{"compound": "a-In-Si-O (In:Si = 14:1) containing an H_i defect", "system": "charge state q = -1, hydroxyl with r(O–In) = 2.19, 2.26, 2.40 Å and r(H···O) = 1.55 Å to the next O", "method": "DFT (r2SCAN)", "remark": "a learned potential made the glass; this method's wavenumbers just missed their lab check", "harmonic O-H stretch wavenumber [cm-1]": 2563, "O-H bond length [Å]": 1.025, "Bader charge of H [e]": 0.61}
{"compound": "GaN", "system": "molybdenum incorporated on the gallium sublattice (MoGa), charge +1, spin 1, about C3v symmetry, nucleus: Ga with 4 N at 1.94 to 1.98 Å, 3.27 Å from the atom with the most spin, mean of 3 alike", "method": "PBEsol on HSE06 geometries", "quadrupole coupling eQVzz/h of ⁶⁹Ga [MHz]": 10.8, "net spin on the atom (in its Voronoi cell) [electrons]": 0.015}
{"compound": "thermal ALD of Mo on Mo(110) from Mo(CO)6, then CH3CH2I, then H2", "system": "doses: 10 Pa for 2 s then 100 Pa for 10 s then 100 Pa for 10 s, with 5 s purges", "method": "a mean-field microkinetic model on RPBE//rev-vdW-DF2 (worse than guessing on published processes)", "remark": "this model missed its lab check; the model has no sink for the precursor's carbon, so any that stays limits growth; saturation is unsure, as dense layers rebuild the surface; unlimited, CVD-like growth from an endless supply of gas, with solid Mo2C favoured; not yet steady", "net Mo growth per cycle (200 °C) [atoms/nm²]": 3200}
{"compound": "Si(110) with top-site H termination (one H per top Si atom) and 2.4 I per nm² substituted for H", "system": "1.25 nm² supercell", "method": "r2SCAN+rVV10", "remark": "this method missed its lab check on level shifts", "shift of the vacuum level from the unmodified surface (against the potential deep in the slab) [eV]": 0.40}
{"compound": "(0001) face of β-Si₃N₄ bearing 6.0 NH₂ and 6.0 NH per 100 Å²", "system": "reaction N-SiH(NMe2)2* + N → N-SiH(NMe2)(NMeCH2)* + NH (hydrogen abstraction by a radical; following N-H* + SiH(NMe2)3 → N-SiH(NMe2)2* + HNMe2; the grafted Si is bonded to one NH of the surface), cell area 1.50 nm²", "method": "HSE06-D3(BJ)//r2SCAN+rVV10", "remark": "not checked against measurements; its electronic state is in doubt", "reaction energy (from the separated reactants to the adsorbed products, before desorption) [eV]": 0.05, "desorption energy of the gaseous product [eV]": 0.35}
{"compound": "[Fe(C₅H₈NO₄)(OH)(H₂O)₃]+ (solvent: water)", "system": "octahedral, sextet, ligand bound by 1 amine N and 1 carboxyl O, protonated at carboxyl O; ligand, in any protonation state: L-glutamate", "method": "ωB97M-V/SMD//B3LYP-D4 with no outer waters", "Wiberg bond order from Fe to the ligand's carboxyl O": 0.27, "Wiberg bond order from Fe to the ligand's amine N": 0.27, "Wiberg bond order from Fe to hydroxide": 0.62, "lowest Wiberg bond order from Fe to water": 0.18, "highest Wiberg bond order from Fe to water": 0.23}
{"compound": "cassiterite (SnO₂)", "system": "molybdenum incorporated on the tin sublattice (MoSn), net magnetization 1 μB (q = +1), 2 μB (q = 0)", "method": "DFT (r2SCAN)", "remark": "one charge would lose its carrier to a band; such values missed their lab check", "relaxation energy (charge +1, from the geometry of charge 0) [eV]": 0.75, "Huang Rhys factor (charge +1, from the geometry of charge 0)": 11, "effective phonon energy (charge +1, along the +1/0 configuration coordinate) [meV]": 61, "effective phonon energy (charge 0, along the +1/0 configuration coordinate) [meV]": 59, "emission width at 0 K (hole capture at charge 0) [eV]": 0.53}
{"compound": "(101) surface of α-cristobalite SiO₂ with 4.9 Q³ silanols per nm²", "system": "reaction Al-O-H* + Zr(NMe2)4 → Al-O-Zr(NMe2)3* + HNMe2 (next cycle's ligand exchange; following O-H* + AlMe3 → O-AlMe2* + CH4 and then O-AlMe2* + H2O → O-AlMe(OH)* + CH4 and then O-AlMe(OH)* + H2O → O-Al(OH)2* + CH4; the grafted Al is bonded to one O and one OH of the surface), cell area 1.63 nm²", "method": "transition-state theory on RPBE//r2SCAN+rVV10", "remark": "r2SCAN+rVV10 missed its lab check on barriers; a lower path may exist; other bonds change too; the starting surface has a lower form", "log10 of the rate constant of crossing the barrier in s⁻¹ (from the adsorbed state, 100 °C)": 6.7, "log10 of the rate constant of crossing the barrier in s⁻¹ (from the adsorbed state, 200 °C)": 8.1, "log10 of the rate constant of crossing the barrier in s⁻¹ (from the adsorbed state, 300 °C)": 9.0, "log10 of the rate constant of crossing the barrier in s⁻¹ (from the adsorbed state, 400 °C)": 9.6}
{"compound": "reaction CN* → C* + N* on Ru/Si-terminated CsCl-type RuSi(110) precovered with 14.4 Si per nm²", "system": "supercell area of 0.97 nm²", "method": "optB88-vdW//rev-vdW-DF2", "remark": "not checked against measurements; the surface itself rearranges; an adsorbed state may be short-lived", "reaction energy (each species adsorbed separately) [eV]": -1.58}
{"compound": "solid Mg(tmeda)(hfac)2", "system": "molecular crystal, space group C2/c, 2 formula units per primitive cell", "method": "rev-vdW-DF2", "remark": "this method missed its lab check on differences between like compounds; melting and decomposition are ignored; this method overstates metal-organics' vapor pressures, on average over tenfold; this functional's sublimation energies depend on the pseudopotentials", "log10 of the vapor pressure in Pa (25 °C)": -1.7, "log10 of the vapor pressure in Pa (50 °C)": -0.1, "log10 of the vapor pressure in Pa (100 °C)": 2.4, "log10 of the vapor pressure in Pa (150 °C)": 4.3, "sublimation temperature at a vapor pressure of 1 Torr [K]": 367}
{"compound": "Si4O5N2 on Si(001)", "system": "regular Si-Si bond with added F (charge -1; 1.0 Å into the Si from the interface; nearest its centre are F at 0.4 Å, Si at 2.1 Å and O at 2.5 Å) in a stack", "method": "PBEsol on HSE06 geometries", "remark": "atoms' shifts narrowly missed their lab check; one small model of the interface; atoms move off their sites; a bond of the stack has broken", "initial-state Si 2p binding-energy shift caused by the defect (one atom 6.0 Å from the defect's centre) [eV]": -0.21}
{"compound": "boron-doped amorphous silica (4 B per 15 Si, Si₃₀B₈O₇₂ supercell)", "system": "one CO2 molecule", "method": "transition-state theory on PBE0-D3(BJ) on r2SCAN+rVV10 geometries", "remark": "not checked against measurements; the glass is a bond-switching model; uncertain by an order of magnitude or more; a real film may be far more permeable", "log10 of the permeability in mol/(m s Pa) (dilute gas, 200 °C, median over 5 cells)": -26.3, "log10 of the permeability in mol/(m s Pa) (dilute gas, 400 °C, median over 5 cells)": -23.2, "log10 of the permeability in mol/(m s Pa) (dilute gas, 900 °C, median over 5 cells)": -19.9}
{"compound": "tetragonal (P42/nmc) HfO2 with Y on 6.25% of the cation sites and W on 3.12% of the cation sites", "system": "stress-free, one quasi-random Hf29Y2WO64 cell", "method": "DFT (LDA)", "remark": "not checked against measurements; the tetragonal cell is distorted, and is tetragonal only on average", "mean optical permittivity": 5.25}
{"compound": "the gas-phase ligand exchange HfH2I2 + SiH4 → HfH3I + SiH3I", "method": "ωB97X-D3(BJ)", "Hf-H distance (new bond in the first product) [Å]": 1.84, "Hf-H Mayer bond order (new bond in the first product)": 0.97, "Hirshfeld charge on the Hf in the first product [e]": 0.66, "Si-I distance (new bond in the second product) [Å]": 2.42, "Si-I Mayer bond order (new bond in the second product)": 1.14, "Hirshfeld charge on the Si in the second product [e]": 0.28}
{"compound": "ordered In₀.₂₅Al₀.₇₅P", "space_group": "P-43m", "system": "barium incorporated on the aluminum sublattice (BaAl), ordered phase of the alloy", "method": "hybrid DFT (HSE06)", "remark": "not checked against measurements", "zero phonon line (electron capture at charge 0) [eV]": 1.48, "relaxation energy (electron capture at charge 0) [eV]": 0.29, "mean phonon energy (electron capture at charge 0) [meV]": 26, "classical barrier to nonradiative capture (electron capture at charge 0) [eV]": 1.26, "emission peak if radiative (electron capture at charge 0) [eV]": 1.20, "emission width at 300 K (electron capture at charge 0) [eV]": 0.30}
{"compound": "amorphous carbon-doped silicon oxide (SiCOH) with a methyl/Si molar ratio of one third (represented by Si₃₀C₁₀O₅₅H₃₀)", "system": "reaction Si-CH3 + HBr → Si-Br + CH4 of one molecule with one Si-CH3 bond, initial state with the molecule beside one typical 1.83 Å bond, which joins the target Si (neighbors: 3 O, 1 C) to the leaving C (neighbors: 3 H, 1 Si, angles to this bond 110°, 110° and 112°)", "method": "r2SCAN+rVV10", "remark": "the glass is a bond-switching model", "Bader charge of the attacked Si [e]": 3.14, "Bader charge of the leaving C [e]": -0.75, "Bader charge of the molecule's Br [e]": -0.20, "Bader charge of the transferred H [e]": 0.21}
{"compound": "Aurivillius-phase SrBi2Ta2O9", "space_group": "Cmc21", "system": "Mn on Sr's site, with the pure elements as reservoirs", "method": "hybrid DFT (HSE06)", "remark": "an unsure finite-size correction; a hybrid suits this metal reservoir poorly; not checked against measurements", "formation energy with Fermi level at valence band top (charge +5) [eV]": -0.20}
{"compound": "orthorhombic YF3", "space_group": "Pnma", "system": "Ni on Y's site", "method": "DFT (r2SCAN)", "remark": "this charge state isn't settled", "distance from the Ni atom to its nearest neighbour, F (charge +3) [Å]": 1.77, "displacement of the Ni atom from the lattice site (charge +3) [Å]": 0.62, "distance from the Ni atom to its nearest neighbour, F (charge +2) [Å]": 1.77, "displacement of the Ni atom from the lattice site (charge +2) [Å]": 0.63, "distance from the Ni atom to its nearest neighbour, F (charge +1) [Å]": 1.79, "displacement of the Ni atom from the lattice site (charge +1) [Å]": 0.57}
{"compound": "Ta(CH₃)₃Cl₂···N₂H₄ precursor complex on the gas-phase protolysis pathway to Ta(NH₂NH)(CH₃)₃Cl + HCl", "system": "singlet spin state", "method": "PBE0-D3(BJ)//ωB97X-D3(BJ)", "remark": "not checked against measurements", "enthalpy at 298 K relative to the separated reactants [kJ/mol]": -54.2}
{"compound": "amorphous indium gallium zinc oxide with an atomic ratio of In:Ga:Zn = 10:1:1", "system": "O atom (bonded to 2 In and 1 Ga; 2.74 Å from the defect) at two interstitial H from a split H2 (charge 0; as one H on metal and a hydroxyl; the metals nearest to either H are In at 1.9 Å, In at 2.0 Å, In at 2.5 Å, In at 2.6 Å and In at 2.7 Å)", "method": "DFT (r2SCAN)", "remark": "such values missed their lab check; a learned potential made the glass", "quadrupole coupling C_Q of ¹⁷O [MHz]": 4.87, "field-gradient asymmetry η": 0.52}
{"compound": "AlN", "system": "silicon–beryllium defect pair (SiAl–BeAl), charge 0, atom: N with 1 Si at 1.74 Å, 2 Al at 1.91 to 1.92 Å and 1 Be at 2.01 Å, 1.7 Å from the defect", "method": "r2SCAN ΔSCF", "remark": "such values missed their lab check", "core-level N 1s binding-energy shift (relative to the perfect crystal) [eV]": 0.18, "initial-state part of the N 1s shift (relative to the perfect crystal) [eV]": 0.25, "final-state (screening) part of the N 1s shift (relative to the perfect crystal) [eV]": -0.07}
{"compound": "N replacing O near the interface of an amorphous HfO₂ layer on amorphous In₃GaZn₂O₈", "system": "6.4 Å into the amorphous In3GaZn2O8 from interface 1, at a site bonded to 1 Ga + 2 In + 1 Zn, Fermi level at the VBM of amorphous In3GaZn2O8, against N2 molecules and O2 molecules", "method": "hybrid DFT (HSE06)", "remark": "one site in one model; not checked against measurements", "formation energy (charge 0) [eV]": 4.92, "formation energy (charge -1) [eV]": 6.65}
{"compound": "4H-SiC", "space_group": "P6₃mc", "system": "titanium–silicon defect pair (TiSi–SiC), 4H polytype, charge +3, spin 1/2, on the quasi-cubic site of C and the quasi-cubic site of Si, about Cs symmetry, nucleus: Si with 3 C at 1.78 to 1.88 Å and 1 Ti at 2.25 Å, 2.25 Å from the atom with the most spin", "method": "hybrid DFT (HSE06)", "remark": "the ground state is unsure; the isotropic part lacks core polarization", "principal ²⁹Si hyperfine value (smallest in size) [MHz]": 15.0, "principal ²⁹Si hyperfine value (middle in size) [MHz]": 15.4, "principal ²⁹Si hyperfine value (largest in size) [MHz]": 25.3}
{"compound": "CO on fluorinated bixbyite In₂O₃(111) (10.1 F/nm²)", "system": "associative (non-dissociative) adsorption at 0.56 nm⁻²", "method": "r2SCAN+rVV10", "remark": "not checked against measurements; one of several forms of this termination", "adsorption energy (negative if bound) [eV]": -0.59}
{"compound": "NbAs", "space_group": "I4₁md", "system": "unsupported (001) film with a thickness of 2.95 nm, made, non-symmetric slab, 20 layers of atoms, niobium-terminated upper face decorated with ordered oxygen adatoms (8.3 nm⁻²), at 300 K, current parallel to the less resistive <100> axis in the film plane", "method": "RPBE on rescaled r2SCAN geometries", "remark": "not checked against measurements", "ballistic conductance per width (Fermi level shifted by -0.2 eV) [G₀/nm]": 9.78, "ballistic conductance per width (Fermi level shifted by -0.1 eV) [G₀/nm]": 7.95, "ballistic conductance per width (Fermi level shifted by +0.1 eV) [G₀/nm]": 6.38, "ballistic conductance per width (Fermi level shifted by +0.2 eV) [G₀/nm]": 7.74}
{"compound": "yttrium and molybdenum co-doped o-HfO₂ (Pbcn), dopant contents 12.5% Y and 6.25% Mo of cation sites", "system": "zero pressure, one Hf₂₆Y₄Mo₂O₆₄ SQS", "method": "r2SCAN+rVV10", "remark": "not checked against measurements", "energy relative to the polar Pca21 phase [meV per formula unit]": 59.7}
{"compound": "conversion of adsorbed BH₃ and adsorbed bromine into adsorbed BH₂ and adsorbed HBr on W(110)", "method": "harmonic transition-state theory on RPBE//rev-vdW-DF2", "remark": "a lower path, on which other bonds change too, may exist", "log10 of the forward rate constant in s⁻¹ (200 °C, per site at unit coverages)": -12.5, "log10 of the forward rate constant in s⁻¹ (300 °C, per site at unit coverages)": -7.8, "log10 of the forward rate constant in s⁻¹ (400 °C, per site at unit coverages)": -4.5, "log10 of the backward rate constant in s⁻¹ (300 °C, per site at unit coverages)": 8.0}
{"compound": "single C adatom on bare CoSi2(111), ending in a Si-Co-Si trilayer", "method": "RPBE", "remark": "the same calculation in r2SCAN+rVV10 missed its lab check on barriers", "hopping diffusion barrier in the easiest direction [eV]": 0.698}
{"compound": "gas-phase abstraction Sc(Me-amd)Cp2 + OH → Sc(CH3NC(CH2)NCH3)Cp2 + H2O", "system": "Me-amd: N,N'-dimethylacetamidinate", "method": "ωB97M-V//ωB97X-D3(BJ)", "remark": "this method missed its lab check on transition metals' reaction enthalpies", "reaction enthalpy at 298 K [kJ/mol]": -84.9, "Gibbs energy of reaction at 100 °C and 1 bar [kJ/mol]": -83.8, "Gibbs energy of reaction at 200 °C and 1 bar [kJ/mol]": -84.0, "Gibbs energy of reaction at 300 °C and 1 bar [kJ/mol]": -84.4, "Gibbs energy of reaction at 400 °C and 1 bar [kJ/mol]": -84.8}
{"compound": "gaseous NiHBr", "system": "name: bromohydridonickel", "method": "G0W0@ωB97X-D3(BJ)//ωB97X-D3(BJ)", "remark": "not checked against measurements", "binding energy of occupied level 13 (counted from the highest, with levels of like energy grouped) [eV]": 15.5, "binding energy of occupied level 14 (counted from the highest, with levels of like energy grouped) [eV]": 23.4}
{"compound": "reaction of F⁻ in water that breaks the Si-O bond of Si(CH₂Cl)(CH₃)₂-OSiH₃ (cluster model of a silylated oxide or low-k film)", "system": "microsolvated by 3 extra waters, 1 mol/L etchant, associative route", "method": "ωB97M-V/C-PCM//B3LYP-D4", "remark": "this method missed its lab check", "Gibbs energy of the reactant complex relative to the separated reactants (25 °C) [kJ/mol]": 43.7, "Gibbs energy of the first transition state relative to the separated reactants (Si-F forms, 25 °C) [kJ/mol]": 79.0, "Gibbs energy of the intermediate relative to the separated reactants (adduct, 25 °C) [kJ/mol]": 63.6, "Gibbs energy of the second transition state relative to the separated reactants (Si-O breaks, 25 °C) [kJ/mol]": 77.5, "Gibbs energy of the product complex relative to the separated reactants (25 °C) [kJ/mol]": 66.9}
{"compound": "aqueous Cd-Se scission with HBr as the etching species (Cd(OH)(H₂O)₂-SeH cluster for CdSe)", "system": "extra explicit H2O: 3, etchant: 1 mol/L, preassociated, pathway: metal binds incoming ligand first", "method": "PBE0-D3(BJ)/SMD//B3LYP-D4", "remark": "this method missed its lab check; the metal has fewer neighbors than in many solids, so may react far more easily than its film; the metal may hold too few waters; ωB97M-V's barriers on metals are below measured ones", "Gibbs energy barrier at 25 °C (largest rise from the reactants or any minimum reached first) [kJ/mol]": 59.8, "log10 of the Eyring rate per bond in s⁻¹ (25 °C, 1 mol/L of preassociated etchant)": 2.3}